First-principles data

When Co in an interstitial position in alpha-Al2O3 (R-3c, no. 167) (spin magnetic moments of 0 and 1 μB in charge states -1 and -2, respectively) is calculated with HISS (remark: a lower electronic state was found; such values missed their lab check), the vertical optical transition energy for electron ionization at q = -2 is 4.15 eV and the vertical emission energy for recombination of a valence band hole with the defect in charge state -2 is 5.29 eV.

When the gas-phase dissociative electron attachment e⁻ + Se(SiMe3)2 → Se(SiMe3) + SiMe3⁻ is calculated with CCSD(T)//ωB97X-D3(BJ) (remark: not checked against measurements), the thermochemical reaction threshold ΔE(0 K) is 2.67 eV.

When Ge on N's site in wurtzite GaN (P63mc) (net spin 3 μB at charge +2 and 2 μB at charge +1, in a metastable form at charge +1) is calculated with DD-r2SCAN (remark: such values missed their lab check), the vertical emission energy for recombination of a conduction band electron with the defect in charge state +2 is 2.06 eV, the vertical optical transition energy for electron ionization at q = +1 is 3.17 eV, the vertical emission energy for recombination of a valence band hole with the defect in charge state +1 is 0.52 eV and the E_abs for hole photoemission to the valence band from q = +2 (vertical) is 1.63 eV.

We ran rev-vdW-DF2//r2SCAN+rVV10 on the reaction OH(surface) + HF(g) → F(surface) + H2O(g) on α-quartz SiO2(0001) with 9.7 geminal silanols per nm², after replacing 3.5 OH per nm² by F (1.44 nm² cell) (remark: not checked against measurements) and found that its mean energy of reaction for building up this coverage from zero is -0.15 eV and its incremental reaction energy, averaged from 0.7 per nm² up to this coverage is -0.17 eV.

We ran r2SCAN+rVV10 on an unsupported 6-cation-layer HfO2 (001) slab cleaved from the antipolar Pbca phase (Miller indices referred to a 10.0 × 5.2 × 5.0 Å cell, 2 H2O adsorbed per 52 Å² surface cell on each side) (remark: not checked against measurements; sensitive to the arrangement of H) and found that its interlayer spacing between cation layers 1 and 2 (numbered from the surface with the higher vacuum level) is 2.290 Å, its interlayer spacing between cation layers 2 and 3 (numbered from the surface with the higher vacuum level) is 2.584 Å, its interlayer spacing between cation layers 3 and 4 (numbered from the surface with the higher vacuum level) is 2.531 Å, its interlayer spacing between cation layers 4 and 5 (numbered from the surface with the higher vacuum level) is 2.584 Å and its interlayer spacing between cation layers 5 and 6 (numbered from the surface with the higher vacuum level) is 2.281 Å.

We ran RPBE + dilute-defect thermodynamics on YSi (Cmcm, no. 63) (0.2 at.% Y-rich) (remark: the same calculation in r2SCAN missed its lab check on diffusion in compounds) and found that its E_a,eff for V_Si-mediated diffusion along [001] at 300 °C (formation + migration) is 1.10 eV, its E_a,eff for V_Y-mediated diffusion along [001] at 300 °C (formation + migration) is 5.61 eV, its E_a = E_f + E_m for diffusion along [001] mediated by Y antisite-vacancy pairs at 300 °C, effective value is 2.25 eV and its effective diffusion activation energy, interstitial Y, c direction, 300 °C, including formation and migration contributions is 5.88 eV.

When a SrNbO3/t-KNbO3 (P4mm)/SrNbO3 (001) junction with NbO2-terminated electrodes at zero bias (short circuit) (17 cation planes thick, ending in KO, cubic perovskite SrNbO3 strained to fit the film, abrupt single-domain model, polarity named as it started, at the interface that the polarization points toward) is calculated with r2SCAN+rVV10 (remark: not checked against measurements; the film lost most of its polarization as it relaxed), the areal density of K(film)–Nb(electrode) contacts is 25.4 per nm², the smallest interatomic separation between film-side K and electrode-side Nb is 3.47 Å, the mean interfacial bond length between film K and electrode Nb is 3.47 Å, the areal density of K(film)–Sr(electrode) contacts is 6.3 per nm², the smallest interatomic separation between film-side K and electrode-side Sr is 4.05 Å and the mean interfacial bond length between film K and electrode Sr is 4.05 Å.

When the short-circuited W(110)/Pca2_1-ZrO2(001)/W(110) heterostructure (8 cation layers in the film, W (bcc, Im-3m) strained to the film's in-plane lattice, sharp-interface monodomain model, P defined with respect to cubic fluorite) is calculated with HSE06 band edges on the r2SCAN+rVV10 line-up (remark: this method missed its lab check), the electron injection barrier at the electrode from which the polarization points away is 2.07 eV, the n-type SBH (polarization into the interface) is 2.20 eV, the hole SBH at the interface on the tail side of the polarization vector is 3.48 eV and the depth of the valence-band maximum below the electrode Fermi level (P toward the interface) is 3.35 eV.